Computed values

CuBe3AlO5 in P63mc was studied in DFT (r2SCAN), where its energy of formation equals -2.70 eV per atom.